First-principles data

| Compound | Space group | Case | Theory | Remark | Result |
|---|---|---|---|---|---|
| K₂NaAu₃Sb₂ (potassium sodium gold antimonide) | R-3m, #166 | - | DFT-PBEsol | doubtful | hole eff. mass (directional harmonic avg.) 0.352 mₑ |
| double perovskite Cs₂AgInBr₆ | - | neutral Ag-on-In antisite, 40-atom supercell, elemental reference states | PET-OMat-S (machine-learned potential) | - | formation energy 2.51 eV |
| Ga2AlN3 | P3m1 | (11-20) surface, 7.9 Å film | DFT (LDA) | doubtful: it includes the strain energy of another functional's geometry | surface energy γ 2.38 J/m2 |
| Zn₆P₃I₂Cl | - | ultrathin sheet | DFT-PBEsol | - | average nearest-neighbor distance 2.368 angstrom; distance between the outermost atomic planes 3.774 angstrom; lattice parameter a 6.899 angstrom; mean interatomic distance between iodine and its 3 nearest neighbouring atoms 2.767 angstrom; mean interatomic distance between chlorine and its 3 nearest neighbouring atoms 2.486 angstrom |
| TaWN₂ (tantalum tungsten nitride) | P-6m2, #187 | (11-20) surface, slab thickness = 8.7 Å | DFT-PBE | - | average nearest-neighbor distance 2.129 angstrom; film thickness t from the outermost nuclear positions 7.188 angstrom; shortest nearest-neighbor distance 2.041 angstrom |
| TiSiO₄ | Pmc2₁, #26 | - | WC | doubtful | m_e* 2.41 mₑ |
| half-Heusler TiNiSi(110) | - | slab thickness = 5.9 Å | DFT-PBE | - | surface energy γ 2.35 J/m2 |
| Hf4TiSnS12 | P-1 | sheet, 2 layers | hybrid DFT (HSE06) | - | calculated energy gap 1.37 eV |
| B19 MoIr | Pmma | (110) surface, 8.2 Å film | DFT-PBE | - | surface energy γ 3.07 J/m2 |
| ZnGeCl₆ | C2, #5 | ultrathin sheet, 1 monolayer | PBEsol+D3 | - | calculated energy gap 2.60 eV |
| CdPdO₂ (cadmium palladium oxide) | Pmna, #53 | - | DFT (LDA) | doubtful | hole eff. mass (directional harmonic avg.) 1.177 mₑ |
| VTaSe₄ (vanadium tantalum selenide) | P-6m2, #187 | (0001) biaxial strain, ε_∥ = -0.8% | DFT-PBEsol | - | near-Fermi-level density of states (DOS, window half-width ≈ 0.4 eV) 0.637 states/eV per atom; spin polarisation near the Fermi level -8.82 %; largest on-site spin moment 0.575 μ_B |